DFT results

amorphous InGaZnO4 of low density (5.24 g/cm³), O atom (bonded to 3 In and 1 Ga at 1.83 to 2.61 Å), defect-free, quenched sample 8 | r2SCAN (remark: such values missed their lab check; a learned potential made the glass) | ¹⁷O quadrupolar coupling constant C_Q: -2.66 MHz | quadrupole asymmetry parameter η: 0.58
individual Nb atom on free-standing graphene with a pore-6 defect (six atoms of one ring removed), its 6 edge atoms each decorated with a single F | RPBE on r²SCAN+rVV10 geometries (remark: the same calculation in r2SCAN+rVV10 missed its lab check) | transition-state energy relative to the isolated atom, for passage through the sheet: -0.72 eV | energy change from an adatom on the pristine sheet to the transition state for crossing the sheet: 0.00 eV
dissociative electron attachment to gas-phase PH2(CF3) forming CF3⁻ and PH2 | PBE0-D3(BJ)//ωB97X-D3(BJ) (remark: not checked against measurements) | thermochemical threshold Eth(0 K): 1.43 eV
non-polar orthorhombic (Pbcn) HfO2 with Zr on 50% of the cation sites, with the dopants filling adjacent cation planes in turn, normal to the polar phase's a axis, stress-free, Hf16Zr16O64 cell | r2SCAN (remark: not checked against measurements) | energy referenced to the polar Pca21 structure: 47.2 meV per formula unit
a-SiO2 with a surface OH coverage of 4.1 per nm², HfCl4 adsorbed on a full inhibitor layer of butanoic acid (bound by nPrCOOH + OH* → C4H7O2* + H2O; 3.4 per nm²), less one molecule per cell,, 1.45 nm² of surface per supercell | r²SCAN+rVV10 (remark: not checked against measurements; one patch of a glass that a learned potential made; the slab has a lower form) | energy of molecular adsorption, with negative values meaning bound: -1.84 eV
gaseous HO2⁺, triplet, cation of: hydroperoxyl radical | ωB97X-D3(BJ) | ZPE correction: 0.360 eV
short-circuited CoSi2(001)/HfO2(100)/CoSi2(001) heterostructure with Si-terminated CoSi2 and with HfO2 in the tetragonal P42/nmc phase, 8 cation planes thick, clamped to the polar phase's lattice, pseudocubic indices, fourfold axis in the plane along the polar phase's long axis, fluorite-type CoSi2 strained to fit the film, abrupt single-domain model | RPBE on r²SCAN+rVV10 geometries (remark: not checked against measurements; the electrode is strained by up to 5.6%; the film's middle turned polar) | absolute value of the out-of-plane field Ez in the film: 0.0 MV/cm
aluminum on tantalum's site in a stack of monoclinic HfO2(001) sandwiched between TaN(001) electrodes, electrode surface layer at interface 1, local coordination 4×N + 1×O, areal concentration 7.5×10¹³ cm⁻² | r2SCAN (remark: one site in one model) | nearest-neighbour distance of the Al atom (Al–O): 1.81 Å | net Bader charge of the Al atom: 2.48 e